Simulation summary

GGA-PBE run on Hg2Zn3Te2SSe2 (space group Cm, no. 8) finished: mixing energy relative to Hg2Zn3S3Se2 and Hg2Zn3Te3Se2 in the R3m structure = 14.51 meV per atom
HSE06@PBE run on YLuCl6 (space group C2, no. 5), 2D sheet, thickness 1 layer finished: ionisation energy = 9.33 eV
DFT-LDA run on (111) fluorite-type PtSn2 surface, 15.1 Å thick film finished: density of states within about 0.2 eV of the Fermi energy = 0.451 states/eV per atom
GGA-PBE run on (110) Mn2IrAu surface (space group P4/mmm, no. 123), 5.9 Å thick film (remark: not the ground state) finished: net magnetization = 2.09 Bohr magnetons per atom
GGA-PBEsol run on (010) Al2Ga2P2AsSb surface (space group Cm, no. 8), 6.0 Å thick film finished: ⟨dNN⟩ = 2.395 angstrom, extent of the slab's atomic coordinates along the surface normal = 4.877 angstrom, shortest nearest-neighbor distance = 2.320 angstrom
PW91 run on L12 Pt3Zn (remark: doubtful) finished: average band velocity magnitude at EF = 4.073 10⁵ m/s
DFT-LDA run on MoSe2 (space group Cm) finished: volume = 19.7 Å³/atom
GGA-PBEsol run on (001) CdSb-type zinc monoantimonide surface, 8.1 Å thick film finished: electron affinity = 4.22 eV
GGA-PBEsol run on SnSi2Ge (space group P3m1) finished: ρ = 4.261 g/cc, ⟨dNN⟩ = 2.461 angstrom, lattice parameter a = 4.067 angstrom, c-axis lattice parameter = 6.734 angstrom, average nearest-neighbor distance around Si (CN = 4) = 2.504 angstrom, average nearest-neighbor distance around Ge (CN = 4) = 2.455 angstrom
DFT-LDA run on Al2Ni (space group P-3m1, no. 164), neutral aluminum vacancy (VAl), Ni-rich environment, 27 atoms per supercell (remark: doubtful: it includes the strain energy of another functional's geometry) finished: defect formation energy = 1.49 eV
SCAN run on MgZnSe2 (space group P3m1, no. 156), neutral zinc vacancy (VZn) (site 1 of 3), 36-atom simulation cell finished: net spin magnetic moment per cell = 2 Bohr magnetons, maximum site-projected spin moment = 0.299 Bohr magnetons
revPBE run on TaNbO5 (space group Pmc2_1, no. 26), neutral oxygen vacancy (VO) (next to 1 Nb and 1 Ta), 28-atom supercell, elemental reference states (remark: doubtful: it includes the strain energy of another functional's geometry) finished: defect formation energy = 5.14 eV